Simulation summary

Crystal; Functional; Remark; Reaction enthalpy at 298 K [kJ/mol]
the gas-phase reaction Ga(OtBu) → Ga(OH) + Me2C=CH2; r²SCAN-D4//PBE0-D3(BJ); not checked against measurements; 63.5